DFT results

rev-vdW-DF2 gives CH₃CH(CH₃)NH₂ adsorbed on Al/Cu-terminated θ-CuAl₂ (101) slab a ΔZPE_ads of 0.06 eV, a Bader charge on the adsorbate (net) of -0.10 e, an adsorbate-induced work function change, one adsorbate per 1.41 nm² of -0.81 eV and an ω_max of the adsorbate (harmonic) of 3318 cm⁻¹.
rev-vdW-DF2 gives CH₄ on the (100) surface of iridium a ΔZPE_ads of 0.01 eV, a Bader charge on the adsorbate (net) of 0.00 e, an adsorbate-induced work function change, one adsorbate per 1.19 nm² of -0.13 eV and an ω_max of the adsorbate (harmonic) of 3057 cm⁻¹.